Calculated properties

gas-phase reaction Al(CH3CH(CH3)O)(CH3)2 + SiF(OH)(OSiH3)2 → Al(OSiF(OSiH3)2)(CH3CH(CH3)O)(CH3) + CH4, second reactant: a molecular model of a silanol beside a fluoride; surface modeled: silica
functional: ωB97X-D3(BJ)
length of the newly formed H–C bond in the second product: 1.10 angstrom
Mayer bond order (MBO) of the newly formed H–C bond in the second product: 1.00

transition state of the gas-phase reaction Hf(CH3)2Cp2 + SiF(OH)(OSiH3)2 → Hf(OSiF(OSiH3)2)(CH3)Cp2 + CH4, singlet path; second reactant: a molecular model of a silanol beside a fluoride; surface modeled: silica
functional: ωB97X-D3(BJ)
r_H–C (forming bond): 1.60 angstrom
MBO of the forming H–C bond: 0.24

product complex of the gas-phase protolysis Mo(CH2CHCH2)Cp(CO)2 + HI → Mo(CH2CHCH2)I(CO)2 + CpH, total electron spin 0
functional: ωB97X-D3(BJ)
d(H–C) for the bond formed by the reaction: 1.09 angstrom
Mayer bond order of the H–C bond formed in the reaction: 0.95

transition state of the gas-phase protolysis Ir(MeCp)(chd) + CH3OH → Ir(CH3O)(chd) + MeCpH, singlet path; MeCpH: 1-methylcyclopentadiene, chd: 1,3-cyclohexadiene
functional: ωB97X-D3(BJ)
r_H–C (forming bond): 1.39 angstrom
MBO of the forming H–C bond: 0.50

Ga(CH3)3 + HCl → Ga(CH3)2Cl + CH4 TS (protolysis, gas phase), singlet-state reaction
functional: ωB97X-D3(BJ)
r_H–C (forming bond): 1.57 angstrom
MBO of the forming H–C bond: 0.26

reactant complex (RC) of the protolysis AlH(CH3)2(g) + CH3OH(g) → AlH(CH3O)(CH3)(g) + CH4(g), total electron spin 0
functional: ωB97X-D3(BJ)
d(H–C) for the bond formed by the reaction: 2.94 angstrom
Mayer bond order of the H–C bond formed in the reaction: 0.00

gas-phase protolysis Ni(CH2CHCH2)Cp + HI → Ni(CH2CHCH2)I + CpH
functional: ωB97X-D3(BJ)
length of the newly formed H–C bond in the second product: 1.11 angstrom
Mayer bond order (MBO) of the newly formed H–C bond in the second product: 0.92

the reactant complex of the gas-phase reaction MoH2Cp2 + Si(OH)4 → MoH2(OSi(OH)3)Cp + CpH, singlet; second reactant: a molecular model of a silanol, in a model with no Si-H; surface modeled: silica
functional: ωB97X-D3(BJ)
d(H–C) for the bond formed by the reaction: 2.76 angstrom
Mayer bond order of the H–C bond formed in the reaction: 0.00